Formula & System & Method & Remark & Island binding energy per atom with respect to well-separated adatoms (> 0 if bound) [eV] & Detachment energy of one atom to an isolated adatom [eV] & Energy per atom above the bulk-metal reference [eV] & per-atom atomisation energy of the adsorbed cluster into gas-phase atoms, leaving the clean slab [eV] & Fragmentation energy, N → 2 + 2 atoms, both fragments adsorbed [eV] \\
\hline
a 4-atom Cu cluster on bare wurtzite ZnO(10-10) & lowest form found, unreacted with the surface & rev-vdW-DF2 & the same calculation in r2SCAN+rVV10 missed its lab check; the flat form isn't level & 0.77 & 1.06 & 1.04 & 2.55 & 0.72 \\